Relaxed structures from a DFT study of a Ge vacancy near the interface of SiO2 on Si0.5Ge0.5(001) strained to Si

They can include metastable forms and reference structures, such as a clean host or a free molecule. Learned potentials proposed many of the starting structures, and made any amorphous part.

A periodic cell (Ge43H6O69Si89, net moment 2 μB), relaxed in r2SCAN:
207
Lattice="10.8886 0 0 0 10.8886 0 0.5626 0.159 30.5215" pbc="T T T"
O 2.881 8.167 0.138
O 8.393 2.679 0.275
Si 4.417 4.141 0.634
Si 1.71 7.089 0.588
Si 3.956 9.328 0.623
Si 1.329 1.279 0.724
Si 7.3 1.547 0.776
Si 7.552 7.336 0.809
Si 9.166 9.108 0.771
Si 9.459 3.791 0.874
Si 2.81 5.388 1.865
Ge 5.643 8.229 1.937
Ge 0.161 8.23 1.977
Si 2.832 10.896 1.994
Ge 5.741 2.805 2.064
Si 8.372 5.5 2.078
Si 8.297 10.828 2.135
Ge 0.12 2.66 2.22
Ge 4.204 6.769 3.293
Ge 4.235 1.392 3.365
Si 1.541 4.137 3.439
Si 1.506 9.568 3.416
Si 7.03 4.164 3.501
Ge 9.821 6.783 3.514
Si 6.899 9.545 3.488
Ge 9.627 1.276 3.582
Si 2.848 8.156 4.711
Si 2.886 2.77 4.783
Ge 5.546 5.45 4.833
Si 8.338 8.18 4.801
Si 8.351 2.793 4.885
Ge 0.16 10.801 4.93
Ge 5.53 10.876 4.874
Ge 0.409 5.564 5.065
Ge 1.55 1.384 6.226
Ge 6.965 1.391 6.234
Si 9.728 4.128 6.243
Si 4.098 4.173 6.215
Ge 6.983 6.822 6.222
Si 4.124 9.474 6.201
Si 9.711 9.393 6.269
Ge 0.339 7.926 7.543
Ge 5.53 2.803 7.646
Si 8.309 5.399 7.614
Si 2.643 5.542 7.569
Ge 5.556 8.196 7.618
Si 2.827 10.829 7.615
Si 8.321 10.818 7.645
Ge 0.142 2.737 7.66
Ge 4.161 1.349 8.994
Si 1.519 4.09 9.037
Si 6.969 4.092 9.035
Ge 4.126 6.798 8.998
Ge 9.672 6.764 9.005
Si 1.499 9.463 8.998
Si 6.937 9.528 9.033
Ge 9.624 1.336 9.053
Si 2.873 2.739 10.427
Ge 5.561 5.409 10.429
Si 2.85 8.21 10.45
Si 8.298 8.16 10.375
Ge 11.01 10.805 10.44
Ge 5.546 10.889 10.431
Si 8.286 2.744 10.461
Ge 11.003 5.363 10.462
Ge 1.546 1.333 11.822
Si 4.206 4.062 11.848
Ge 1.529 6.768 11.829
Ge 6.984 6.801 11.832
Si 9.585 9.468 11.804
Si 4.167 9.568 11.847
Ge 6.902 1.393 11.865
Si 9.64 4.047 11.884
Ge 11.056 2.702 13.249
Si 2.899 5.404 13.243
Ge 10.95 8.105 13.2
Ge 5.583 8.238 13.186
Si 8.21 10.795 13.165
Si 8.314 5.405 13.271
Si 2.854 10.882 13.309
Ge 5.548 2.786 13.362
Ge 9.593 1.233 14.498
Si 1.448 9.436 14.545
Si 1.581 4.06 14.635
Ge 4.262 6.841 14.61
Si 7.004 4.141 14.736
Ge 9.624 6.77 14.744
Si 6.907 9.528 14.665
Ge 4.158 1.387 14.813
Si 10.926 10.71 15.858
Si 8.363 2.65 15.955
Si 2.797 8.16 15.953
Ge 11.116 5.373 16.072
Ge 5.806 5.706 16.116
Si 8.258 8.227 16.076
Si 3.013 2.989 16.207
Ge 5.606 10.878 16.17
O 1.071 0.879 16.566
Si 10.069 3.6 17.234
Si 7.306 1.159 17.415
Si 4.224 4.594 17.351
Si 1.819 6.571 17.377
Si 3.969 9.59 17.354
Si 9.43 9.744 17.367
Si 0.796 1.996 17.71
O 2.29 2.649 17.698
Ge 6.939 7.176 17.774
O 3.055 5.625 17.898
O 8.403 10.922 17.907
H 3.05 10.543 18.038
O 5.008 3.966 18.633
H 9.64 3.997 18.587
O 6.804 2.004 18.72
O 1.105 7.204 18.696
O 9.988 8.956 18.697
Si 5.334 8.548 18.89
O 11.222 1.202 19.041
Si 6.32 3.4 19.383
O 7.544 4.473 19.417
Si 10.639 7.663 19.441
O 9.599 6.406 19.464
Si 8.016 6.024 19.654
O 5.935 9.844 19.727
O 4.759 7.521 20.043
Si 10.939 1.231 20.629
O 5.857 3.108 20.888
O 11.059 8.129 20.932
O 9.349 1.171 20.99
O 0.687 2.6 21.172
O 7.756 6.324 21.243
Si 5.652 10.404 21.228
O 0.72 10.77 21.245
O 4.662 0.787 21.293
O 3.272 2.97 21.529
Si 4.73 2.341 21.748
Si 4.574 7.664 21.653
O 7.057 10.885 21.839
O 1.6 4.967 21.918
Si 10.953 9.431 21.887
O 3.05 7.266 22.012
Si 8.612 0.248 22.114
Si 1.793 3.346 22.076
O 4.948 9.194 22.057
O 9.373 9.707 22.142
O 5.534 6.666 22.477
Si 7.032 6.106 22.684
Si 2.344 6.07 22.841
O 7.009 4.546 23.141
O 5.232 2.52 23.28
O 0.81 9.155 23.285
O 8.756 0.966 23.546
O 1.526 2.822 23.578
O 3.488 5.238 23.629
O 7.722 6.96 23.877
O 1.361 6.689 23.957
Si 6.228 3.497 24.11
H 1.977 3.231 24.324
Si 0.682 8.063 24.467
O 10.033 7.751 24.757
Si 8.121 1.209 25.004
O 7.234 2.562 24.96
O 5.363 4.361 25.173
Si 3.944 5.12 25.166
Si 8.601 7.214 25.212
O 7.223 10.801 25.428
O 2.772 4.214 25.838
O 4.074 6.58 25.831
O 1.367 8.624 25.802
O 9.359 1.441 26.019
O 8.755 5.809 26.02
O 7.973 8.356 26.183
O 5.458 8.845 26.223
Si 6.911 9.556 26.43
H 2.838 10.604 26.368
O 0.799 2.676 26.679
Si 4.569 7.671 26.924
Si 2.16 9.441 26.95
Si 2.074 3.557 27.139
Si 10.189 2.232 27.151
O 9.393 3.61 27.495
Si 9.008 5.191 27.497
O 3.271 8.404 27.561
O 3.172 2.611 27.85
O 5.325 4.171 27.924
O 6.962 10.178 27.932
O 5.441 6.851 28.027
O 1.663 4.755 28.13
O 1.122 9.96 28.082
O 5.445 1.467 28.246
O 10.231 6.032 28.183
O 7.641 5.369 28.338
O 10.367 1.184 28.381
Si 4.623 2.83 28.524
Si 6.056 5.464 28.603
Si 6.205 0.242 29
Si 0.614 5.54 29.072
Si 11.047 10.777 29.095
O 9.944 9.755 29.715
O 1.434 6.742 29.778
O 5.129 10.226 29.812
H 7.862 7.197 29.903
O 7.284 0.923 29.987
O 4.481 3.121 30.114
O 10.919 4.503 30.154
O 5.784 5.391 30.207
H 2.438 2.361 30.251
O 0.977 0.371 30.399

A periodic cell (Ge43H6O69Si89, charge +1, net moment 1 μB), relaxed in r2SCAN:
207
Lattice="10.8886 0 0 0 10.8886 0 0.5626 0.159 30.5215" pbc="T T T"
O 2.903 8.177 0.131
O 8.433 2.708 0.311
Si 4.439 4.15 0.635
Si 1.732 7.102 0.581
Si 3.981 9.337 0.601
Si 1.35 1.336 0.737
Si 7.334 1.567 0.771
Si 9.207 9.124 0.792
Si 9.498 3.822 0.907
Si 7.62 7.332 0.859
Si 2.829 5.405 1.876
Ge 5.67 8.231 1.912
Si 2.856 0.026 1.968
Ge 0.203 8.243 1.996
Ge 5.778 2.828 2.063
Si 8.328 10.85 2.136
Si 8.451 5.519 2.163
Ge 0.165 2.724 2.276
Ge 4.259 1.402 3.331
Ge 4.238 6.781 3.281
Si 1.536 9.6 3.407
Si 1.588 4.206 3.517
Si 7.061 4.177 3.515
Si 6.911 9.556 3.458
Ge 9.654 1.305 3.579
Ge 9.917 6.818 3.602
Si 2.897 8.196 4.678
Si 2.911 2.746 4.781
Ge 5.561 5.452 4.83
Si 8.325 8.191 4.798
Si 8.383 2.813 4.892
Ge 0.169 10.814 4.921
Ge 5.552 10.893 4.855
Ge 0.516 5.64 5.298
Ge 1.553 1.383 6.225
Ge 6.982 1.403 6.221
Si 4.172 4.095 6.193
Ge 6.986 6.819 6.222
Si 4.151 9.492 6.188
Si 9.636 9.47 6.237
Si 9.746 4.136 6.289
Si 2.652 5.38 7.484
Ge 0.148 8.004 7.522
Si 8.279 5.38 7.627
Ge 5.543 8.184 7.606
Si 2.827 10.819 7.599
Ge 11.013 2.696 7.675
Ge 5.548 2.757 7.658
Si 8.277 10.833 7.655
Ge 4.063 6.774 8.919
Si 1.487 9.433 8.948
Ge 4.153 1.324 8.995
Si 1.501 4.045 9.035
Si 6.949 4.07 9.043
Ge 9.632 6.734 9.018
Si 6.914 9.51 9.03
Ge 9.598 1.315 9.065
Si 2.864 2.711 10.428
Ge 5.505 5.391 10.392
Si 2.815 8.172 10.414
Si 8.267 8.15 10.382
Ge 10.988 10.767 10.421
Ge 5.531 10.867 10.437
Si 8.27 2.731 10.472
Ge 11.001 5.349 10.454
Ge 1.528 1.299 11.806
Si 4.185 4.045 11.841
Ge 1.513 6.752 11.827
Ge 6.939 6.777 11.81
Si 9.571 9.443 11.803
Si 4.14 9.534 11.822
Ge 6.886 1.375 11.866
Si 9.629 4.035 11.877
Ge 11.039 2.677 13.236
Si 2.884 5.388 13.238
Ge 10.933 8.084 13.201
Ge 5.556 8.217 13.177
Si 8.196 10.778 13.162
Si 8.286 5.389 13.255
Si 2.836 10.853 13.295
Ge 5.532 2.772 13.358
Ge 9.578 1.216 14.494
Si 1.431 9.417 14.542
Si 1.568 4.04 14.623
Ge 4.247 6.818 14.61
Si 6.987 4.127 14.733
Ge 9.596 6.753 14.735
Si 6.887 9.509 14.654
Ge 4.141 1.363 14.798
Si 8.35 2.636 15.949
Si 2.785 8.145 15.948
Si 10.912 10.696 15.857
Ge 11.095 5.352 16.055
Ge 5.795 5.696 16.118
Si 8.235 8.211 16.071
Si 3.001 2.97 16.195
Ge 5.589 10.861 16.161
O 1.052 0.867 16.561
Si 10.055 3.584 17.231
Si 4.211 4.574 17.346
Si 7.289 1.148 17.41
Si 1.801 6.554 17.367
Si 3.952 9.575 17.352
Si 9.413 9.728 17.362
Si 0.786 1.982 17.711
O 2.28 2.636 17.683
Ge 6.924 7.168 17.779
O 3.033 5.6 17.879
O 8.386 10.908 17.893
H 3.027 10.535 18.016
O 4.995 3.951 18.626
H 9.619 3.993 18.576
O 6.79 1.996 18.71
O 1.086 7.188 18.681
O 9.973 8.94 18.686
Si 5.319 8.545 18.898
O 11.223 1.198 19.047
Si 6.308 3.391 19.383
O 7.531 4.466 19.405
Si 10.628 7.653 19.44
O 9.589 6.396 19.459
Si 8.008 6.012 19.657
O 5.917 9.847 19.722
O 4.748 7.515 20.046
Si 10.942 1.227 20.639
O 5.851 3.105 20.886
O 11.056 8.127 20.923
O 9.349 1.163 20.986
O 0.687 2.597 21.183
O 7.749 6.317 21.241
Si 5.646 10.404 21.23
O 0.722 10.764 21.246
O 4.659 0.789 21.299
O 3.269 2.978 21.536
Si 4.567 7.661 21.66
Si 4.725 2.343 21.757
O 7.057 10.876 21.832
Si 10.955 9.425 21.89
O 1.588 4.965 21.956
O 3.046 7.258 22.019
Si 8.611 0.241 22.112
Si 1.79 3.343 22.094
O 4.94 9.193 22.055
O 9.374 9.701 22.144
O 5.535 6.67 22.481
Si 7.03 6.106 22.688
Si 2.346 6.069 22.866
O 7.006 4.546 23.141
O 5.234 2.522 23.285
O 0.814 9.146 23.285
O 8.759 0.967 23.54
O 1.533 2.802 23.592
O 3.5 5.237 23.642
O 7.726 6.958 23.878
O 1.391 6.702 24
Si 6.232 3.497 24.115
H 1.983 3.213 24.337
Si 0.688 8.073 24.485
O 10.039 7.743 24.758
Si 8.133 1.216 25
O 7.242 2.566 24.961
O 5.373 4.359 25.186
Si 3.957 5.124 25.177
Si 8.606 7.213 25.212
O 7.239 10.806 25.429
O 4.096 6.586 25.84
O 1.339 8.664 25.828
O 2.785 4.224 25.858
O 9.372 1.455 26.014
O 8.756 5.811 26.029
O 7.98 8.356 26.185
O 5.469 8.864 26.236
Si 6.928 9.564 26.429
H 2.854 10.62 26.362
O 0.809 2.685 26.7
Si 4.579 7.686 26.926
Si 2.172 9.467 26.958
Si 10.193 2.242 27.153
Si 2.085 3.564 27.153
O 9.397 3.617 27.511
Si 9.013 5.197 27.504
O 3.276 8.416 27.559
O 3.183 2.619 27.872
O 5.329 4.192 27.937
O 6.994 10.192 27.934
O 5.449 6.875 28.042
O 1.179 10.009 28.127
O 5.472 1.487 28.245
O 1.677 4.759 28.153
O 10.239 6.037 28.194
O 10.359 1.19 28.385
O 7.65 5.385 28.355
Si 4.64 2.842 28.528
Si 6.063 5.486 28.608
Si 6.239 0.263 28.991
Si 0.626 5.557 29.076
Si 11.07 10.811 29.114
O 9.996 9.756 29.74
O 1.446 6.765 29.781
O 5.163 10.248 29.81
O 7.316 0.949 29.983
H 7.99 7.099 29.968
O 4.51 3.122 30.127
O 10.944 4.542 30.188
O 5.787 5.414 30.217
H 2.44 2.427 30.263
O 0.948 0.456 30.438

A periodic cell (Ge43H6O69Si89), relaxed in r2SCAN:
207
Lattice="10.8886 0 0 0 10.8886 0 0.5626 0.159 30.5215" pbc="T T T"
O 2.876 8.166 0.12
O 8.381 2.675 0.271
Si 1.702 7.083 0.55
Si 4.439 4.104 0.604
Si 3.941 9.327 0.624
Si 9.115 9.122 0.735
Si 1.317 1.257 0.755
Si 7.288 1.544 0.776
Si 7.504 7.338 0.796
Si 9.444 3.794 0.862
Si 2.83 5.356 1.783
Ge 0.119 8.251 1.89
Ge 5.611 8.23 1.955
Si 2.807 10.856 2.028
Ge 5.732 2.783 2.082
Si 8.338 5.498 2.057
Si 8.274 10.83 2.144
Ge 0.105 2.671 2.221
Ge 4.168 6.73 3.264
Ge 4.214 1.375 3.382
Si 1.583 4.142 3.375
Ge 9.788 6.822 3.435
Si 1.447 9.511 3.402
Si 7.021 4.161 3.508
Si 6.877 9.546 3.502
Ge 9.617 1.281 3.589
Si 2.563 7.866 4.681
Si 2.879 2.785 4.789
Ge 5.523 5.446 4.835
Si 8.339 8.187 4.802
Si 8.401 2.85 4.899
Ge 0.605 5.803 4.856
Ge 0.146 10.784 4.931
Ge 5.453 10.811 4.898
Ge 1.547 1.377 6.216
Ge 6.953 1.388 6.231
Si 4.066 4.201 6.247
Si 9.866 4.27 6.213
Ge 6.975 6.823 6.213
Si 3.978 9.327 6.176
Si 9.732 9.362 6.296
Ge 0.174 2.779 7.642
Si 8.347 5.43 7.599
Ge 0.38 7.893 7.612
Ge 5.527 8.187 7.609
Si 2.805 10.795 7.604
Si 8.325 10.815 7.644
Ge 5.523 2.809 7.651
Si 2.638 5.58 7.669
Ge 4.155 1.33 8.98
Ge 9.629 1.366 9.029
Si 6.994 4.098 9.016
Ge 9.663 6.783 9.044
Si 1.488 9.475 9.037
Si 6.921 9.532 9.024
Si 1.535 4.082 9.083
Ge 4.156 6.801 9.056
Si 2.884 2.717 10.445
Ge 5.595 5.404 10.446
Si 8.277 8.172 10.389
Ge 11.002 10.834 10.447
Ge 5.542 10.889 10.433
Si 8.292 2.752 10.459
Ge 10.997 5.362 10.483
Si 2.857 8.224 10.478
Ge 1.546 1.334 11.844
Ge 1.53 6.772 11.84
Si 9.575 9.487 11.805
Ge 6.904 1.399 11.861
Si 9.639 4.047 11.9
Si 4.222 4.054 11.851
Ge 6.99 6.805 11.857
Si 4.172 9.578 11.869
Si 2.906 5.402 13.243
Ge 10.945 8.116 13.198
Ge 5.583 8.24 13.203
Si 8.206 10.805 13.172
Ge 11.057 2.706 13.265
Si 8.32 5.408 13.289
Si 2.854 10.884 13.328
Ge 5.555 2.786 13.372
Ge 9.591 1.236 14.509
Si 1.587 4.064 14.643
Ge 4.261 6.84 14.618
Si 1.444 9.436 14.553
Si 7.005 4.142 14.749
Si 6.909 9.534 14.674
Ge 4.163 1.391 14.824
Ge 9.63 6.777 14.752
Si 10.925 10.712 15.867
Si 8.364 2.653 15.968
Si 2.792 8.157 15.958
Ge 11.123 5.38 16.078
Ge 5.806 5.708 16.125
Si 8.263 8.233 16.083
Si 3.018 2.993 16.217
Ge 5.607 10.88 16.179
O 1.072 0.886 16.565
Si 10.073 3.606 17.24
Si 7.306 1.16 17.425
Si 4.225 4.597 17.362
Si 1.822 6.573 17.388
Si 3.966 9.589 17.354
Si 9.433 9.748 17.379
Si 0.798 1.999 17.712
O 2.293 2.649 17.707
Ge 6.94 7.18 17.775
O 3.057 5.627 17.911
O 8.403 10.923 17.92
H 3.046 10.539 18.042
O 5.008 3.968 18.645
H 9.652 4.005 18.594
O 6.803 2.003 18.73
O 1.107 7.208 18.706
O 9.99 8.96 18.709
Si 5.329 8.547 18.889
O 11.219 1.199 19.039
Si 6.322 3.401 19.39
O 7.547 4.474 19.418
Si 10.641 7.665 19.45
O 9.601 6.408 19.469
Si 8.017 6.026 19.65
O 5.924 9.846 19.725
O 4.754 7.518 20.042
Si 10.94 1.23 20.627
O 5.862 3.108 20.896
O 11.062 8.128 20.942
O 9.351 1.168 20.993
O 0.688 2.601 21.167
O 7.751 6.33 21.237
Si 5.648 10.4 21.229
O 0.726 10.771 21.243
O 4.665 0.788 21.306
O 3.273 2.975 21.526
Si 4.569 7.66 21.651
Si 4.731 2.345 21.753
O 7.06 10.87 21.833
O 1.593 4.966 21.923
Si 10.962 9.434 21.893
O 3.045 7.264 22.012
Si 8.611 0.243 22.113
Si 1.792 3.346 22.073
O 4.945 9.189 22.057
O 9.383 9.709 22.153
O 5.526 6.657 22.472
Si 7.029 6.107 22.676
Si 2.337 6.071 22.843
O 7.019 4.548 23.137
O 5.229 2.53 23.285
O 0.828 9.164 23.288
O 8.738 0.965 23.545
O 1.528 2.813 23.574
O 3.483 5.238 23.628
O 7.713 6.972 23.864
O 1.36 6.694 23.963
Si 6.233 3.504 24.109
H 1.983 3.22 24.318
Si 0.683 8.072 24.468
O 10.026 7.771 24.733
Si 8.11 1.205 25.005
O 7.229 2.563 24.965
O 5.375 4.383 25.166
Si 3.945 5.121 25.162
Si 8.602 7.221 25.192
O 7.214 10.799 25.441
O 2.787 4.199 25.835
O 4.056 6.581 25.832
O 1.349 8.625 25.816
O 9.356 1.432 26.01
O 8.771 5.808 25.984
O 7.972 8.349 26.178
O 5.456 8.834 26.23
Si 6.909 9.547 26.435
H 2.823 10.604 26.375
O 0.807 2.661 26.648
Si 4.559 7.665 26.928
Si 2.15 9.441 26.961
Si 10.195 2.232 27.127
Si 2.077 3.537 27.126
O 9.406 3.614 27.464
Si 9.014 5.191 27.462
O 3.265 8.404 27.566
O 3.17 2.591 27.847
O 5.325 4.15 27.9
O 6.964 10.151 27.946
O 5.423 6.831 28.029
O 1.651 4.727 28.12
O 1.12 9.963 28.103
O 5.45 1.438 28.203
O 10.231 6.033 28.157
O 7.641 5.368 28.289
O 10.373 1.202 28.369
Si 4.634 2.801 28.498
Si 6.061 5.442 28.577
Si 6.202 0.232 28.996
Si 0.607 5.532 29.049
Si 11.031 10.792 29.093
O 1.438 6.738 29.734
O 9.895 9.791 29.688
O 5.12 10.237 29.822
H 7.789 7.199 29.894
O 7.271 0.931 29.98
O 4.524 3.07 30.092
O 10.903 4.514 30.145
O 5.826 5.342 30.184
H 2.497 2.311 30.296
O 0.939 0.389 30.411

A periodic cell (Ge43H6O69Si89, charge -1, net moment 1 μB), relaxed in r2SCAN:
207
Lattice="10.8886 0 0 0 10.8886 0 0.5626 0.159 30.5215" pbc="T T T"
O 2.916 8.096 0.15
O 8.418 2.637 0.283
Si 1.74 7.039 0.647
Si 4.432 4.167 0.67
Si 3.984 9.244 0.69
Si 7.323 1.507 0.787
Si 9.224 9.066 0.844
Si 1.414 1.059 0.858
Si 9.524 3.715 0.878
Si 7.64 7.265 0.887
Si 2.842 5.372 1.942
Ge 5.746 2.763 2.049
Ge 5.697 8.161 1.968
Si 8.482 5.426 2.138
Ge 0.225 8.177 2.076
Ge 0.186 2.567 2.2
Si 2.83 10.652 2.197
Si 8.322 10.795 2.159
Ge 4.251 1.324 3.359
Ge 4.235 6.763 3.374
Si 1.55 4.059 3.45
Si 7.078 4.09 3.485
Si 6.934 9.505 3.512
Ge 9.684 1.215 3.592
Ge 9.906 6.718 3.624
Si 1.575 9.319 3.691
Si 2.924 2.722 4.772
Ge 5.613 5.39 4.809
Si 8.37 8.149 4.835
Si 8.362 2.718 4.878
Ge 5.556 10.853 4.88
Ge 0.19 10.749 4.98
Si 2.894 7.861 5.098
Ge 0.468 5.404 5.175
Ge 1.561 1.384 6.238
Ge 6.931 1.409 6.247
Si 4.074 4.212 6.162
Ge 6.977 6.812 6.232
Si 4.172 9.482 6.235
Si 9.686 4.054 6.252
Si 9.658 9.438 6.317
Si 2.429 5.872 6.971
Ge 5.487 2.862 7.616
Si 8.306 5.396 7.61
Ge 0.256 8.043 7.622
Si 2.846 10.846 7.625
Ge 0.156 2.748 7.676
Ge 5.588 8.218 7.652
Si 8.284 10.872 7.661
Si 1.555 4.285 8.82
Ge 3.999 6.804 8.826
Ge 4.144 1.408 8.989
Si 6.932 4.127 9.025
Ge 9.629 6.787 9.019
Si 1.485 9.533 9.027
Ge 9.612 1.373 9.061
Si 6.934 9.573 9.056
Si 2.825 2.88 10.308
Ge 5.472 5.477 10.335
Si 8.261 2.789 10.446
Ge 11.026 5.387 10.395
Si 2.85 8.227 10.399
Si 8.279 8.2 10.384
Ge 5.52 10.939 10.422
Ge 10.992 10.863 10.456
Ge 1.54 1.439 11.761
Si 4.176 4.113 11.797
Si 9.636 4.101 11.838
Ge 1.517 6.805 11.792
Ge 6.921 6.836 11.783
Si 9.579 9.5 11.806
Si 4.138 9.605 11.815
Ge 6.89 1.428 11.854
Ge 11.037 2.758 13.218
Si 2.879 5.444 13.212
Si 8.285 5.452 13.214
Ge 10.947 8.136 13.182
Ge 5.555 8.282 13.159
Si 8.196 10.829 13.154
Ge 5.517 2.832 13.32
Si 2.83 10.95 13.253
Ge 9.586 1.276 14.472
Si 1.437 9.492 14.51
Si 1.562 4.105 14.611
Ge 4.238 6.883 14.585
Si 6.882 9.562 14.645
Si 6.987 4.179 14.69
Ge 9.596 6.806 14.707
Ge 4.134 1.429 14.784
Si 10.908 10.745 15.834
Si 8.341 2.689 15.92
Si 2.78 8.211 15.928
Ge 11.089 5.413 16.043
Ge 5.786 5.736 16.081
Si 8.232 8.255 16.053
Ge 5.581 10.916 16.146
Si 2.984 3.025 16.186
O 1.048 0.895 16.578
Si 10.044 3.637 17.205
Si 4.202 4.63 17.321
Si 1.798 6.612 17.339
Si 3.958 9.62 17.349
Si 9.404 9.775 17.336
Si 7.286 1.197 17.381
Si 0.767 2.032 17.697
O 2.259 2.688 17.683
Ge 6.918 7.197 17.753
O 3.038 5.669 17.867
O 8.383 10.96 17.882
H 3.044 10.568 18.048
O 4.985 4.01 18.615
H 9.612 4.031 18.558
O 6.783 2.04 18.693
O 1.083 7.237 18.667
O 9.963 8.99 18.674
Si 5.325 8.566 18.882
O 11.187 1.255 19.042
Si 6.295 3.432 19.358
O 7.522 4.502 19.414
O 9.579 6.437 19.45
Si 10.618 7.694 19.408
Si 7.996 6.053 19.641
O 5.935 9.856 19.73
O 4.764 7.538 20.05
Si 10.914 1.262 20.628
O 5.831 3.13 20.863
O 11.048 8.153 20.901
O 9.328 1.203 21.014
O 0.667 2.622 21.187
O 7.753 6.341 21.242
Si 5.643 10.42 21.224
O 0.695 10.794 21.231
O 4.649 0.801 21.28
O 3.256 2.978 21.535
Si 4.719 2.356 21.733
Si 4.581 7.68 21.658
O 1.596 4.982 21.919
Si 10.932 9.447 21.862
O 7.037 10.914 21.852
O 3.058 7.275 22.021
Si 8.596 0.258 22.123
Si 1.78 3.362 22.083
O 4.941 9.214 22.061
O 9.349 9.713 22.113
O 5.545 6.694 22.496
Si 7.042 6.119 22.688
Si 2.34 6.082 22.844
O 7.008 4.555 23.138
O 5.235 2.529 23.262
O 0.782 9.166 23.262
O 8.754 0.932 23.577
O 1.513 2.842 23.587
O 3.476 5.245 23.638
O 1.342 6.705 23.945
O 7.753 6.951 23.886
Si 6.229 3.499 24.102
H 1.974 3.239 24.334
Si 0.68 8.087 24.458
O 10.039 7.786 24.801
O 7.231 2.557 24.949
Si 8.111 1.199 25.028
O 5.36 4.357 25.166
Si 3.932 5.1 25.172
Si 8.61 7.219 25.237
O 7.2 10.802 25.463
O 2.771 4.166 25.827
O 1.416 8.66 25.756
O 4.045 6.551 25.857
O 9.34 1.437 26.05
O 8.783 5.816 26.046
O 7.951 8.354 26.198
O 5.436 8.818 26.206
Si 6.876 9.545 26.45
H 2.863 10.618 26.423
O 0.789 2.657 26.716
Si 4.554 7.652 26.933
Si 2.167 9.443 26.957
Si 10.178 2.212 27.192
Si 2.067 3.548 27.151
O 9.391 3.6 27.519
Si 9.017 5.186 27.526
O 3.261 8.391 27.571
O 3.16 2.615 27.881
O 5.332 4.166 27.931
O 5.442 6.846 28.03
O 6.884 10.148 27.958
O 1.669 4.787 28.095
O 1.086 9.927 28.057
O 10.232 6.02 28.231
O 5.422 1.467 28.319
O 7.639 5.37 28.34
O 10.352 1.144 28.407
Si 4.61 2.844 28.56
Si 6.056 5.461 28.619
Si 6.176 0.225 29.056
Si 0.628 5.515 29.098
Si 11.053 10.736 29.118
O 1.438 6.697 29.842
O 9.983 9.701 29.773
O 5.105 10.239 29.903
O 7.314 0.879 29.99
H 7.976 7.12 29.977
O 4.44 3.199 30.123
O 10.96 4.414 30.127
O 5.797 5.407 30.221
O 1.034 0.328 30.377
H 2.817 2.008 30.488
